Crystal, Space group, Method, Remark, E_f [eV per atom]
CrTi4NbN6, P-3m1, DFT (LDA), doubtful: it includes the strain energy of another functional's geometry, -2.03